DFT results

| formula | space group | theory | remark | CBM effective mass [m0] |
|---|---|---|---|---|
| KSnSeS2 | P1 | r2SCAN+D3(BJ) | - | 0.60 |
| Ba3S2Se | P-3m1 | DFT-PBEsol | - | 0.42 |
| Pb₂NaKBr₆ | R3 | DFT (r2SCAN) | doubtful | 0.67 |
| Co₄S₃OCl₄ | P3m1 | rVV10 | doubtful | 1.80 |